First-principles data

TiN(100) (bare) versus OH-terminated a-SiO2 at 4.1 per nm², initial uptake of tricarbonyl(1,3-cyclohexadiene)ruthenium after the inhibitor pyridine (100 Pa; a full layer wherever it stays), precursor at 10 Pa
functional: transition-state theory on optB88-vdW//r2SCAN+rVV10 (no better than guessing on published processes)
remark: r2SCAN+rVV10 missed its lab check on sticking probabilities; first steps on ideal surfaces, not a film's selectivity; one patch of a glass that a learned potential made; the limits are for a further step that takes 1 s or no time; the slab has a lower form; this approach missed its lab check on selectivity; uptake on SiO2 may be too low; uptake on TiN(100) is rough
log₁₀ of uptake rate on TiN(100) over SiO2 (lower limit, 150 °C): -27.9
log₁₀ of uptake rate on TiN(100) over SiO2 (lower limit, 250 °C): -25.2
log₁₀ of uptake rate on TiN(100) over SiO2 (lower limit, 350 °C): -23.3
log10(r_TiN(100)/r_SiO2) upper bound (150 °C): -14.9
log10(r_TiN(100)/r_SiO2) upper bound (250 °C): -10.7
log10(r_TiN(100)/r_SiO2) upper bound (350 °C): -9.3